Calculations on the 121Sb Mössbauer effect in Fr2SbI5 (I4mm, tetragonal) with r²SCAN+rVV10 yield a δ(Sb) relative to InSb of -6.80 mm/s, an antimony nuclear quadrupole coupling e²Qq of 4.11 mm/s, a zz component of the Sb electric-field-gradient tensor in its principal axis system of -9.37 ×10²¹ V/m² and an EFG asymmetry (Sb) of 0.00.